formula & system & theory & remark & adsorption energy penalty vs. the clean surface (positive = weaker binding) [eV] \\
\hline
NiCp(NO) adsorbed on Ni/Si-terminated NiSi(111) precovered with 7.8 Ni per nm² & lateral cell area: 1.16 nm² & RPBE//rev-vdW-DF2 & the same calculation in rev-vdW-DF2 missed its lab check on clean surfaces; it binds differently on the clean surface & -0.18 \\
MoCl5 on H-precovered Mo(321) (10.8 H/nm²) & lateral cell area: 1.11 nm² & optB88-vdW//rev-vdW-DF2 & the same calculation in rev-vdW-DF2 missed its lab check on clean surfaces; it may split as it lands; an adsorbed state may be short-lived & 1.77 \\
SiH2I2_ad on the Si termination of tetragonal WSi2(112) already bearing W adatoms at an areal density of 18.5 nm⁻² & lateral cell area: 1.24 nm² & r2SCAN+rVV10//rev-vdW-DF2 & the same calculation in rev-vdW-DF2 missed its lab check on clean surfaces; an adsorbed state may be short-lived; it may split as it lands; the layer is metastable; it binds differently on the clean surface & -1.62 \\
Ti(N(CH3)2)2Cl2 adsorbed on Si-terminated C54-TiSi2(111) precovered with 5.1 I per nm² & lateral cell area: 1.36 nm² & optB88-vdW//rev-vdW-DF2 & the same calculation in rev-vdW-DF2 missed its lab check on clean surfaces; it binds differently on the clean surface & 0.98 \\
N2H4 adsorbed on the Rh(211) surface with 1.7 preadsorbed acetylacetonate ligands per nm² & 1.78 nm² cell, acac: acetylacetonate & optB88-vdW//rev-vdW-DF2 & the same calculation in rev-vdW-DF2 missed its lab check on clean surfaces; the clean surface's cell may differ in width & -0.07 \\
HCOOH adsorbed on Ru(10-15) precovered with 1.2 dmpd per nm² & 1.69 nm² cell, dmpd: 2,4-dimethylpentadienyl & rev-vdW-DF2 & this method missed its lab check on clean surfaces; an adsorbed state may be short-lived; the clean surface's cell may differ in width & 0.07 \\
Ir(MeCp)(chd) adsorbed on Ir(211) precovered with 5.5 H per nm² & 1.82 nm² cell, chd: 1,3-cyclohexadiene & RPBE//rev-vdW-DF2 & the same calculation in rev-vdW-DF2 missed its lab check on clean surfaces; an adsorbate's ring lies on the surface, and has nearly left its metal; an adsorbed state may be short-lived & 1.55 \\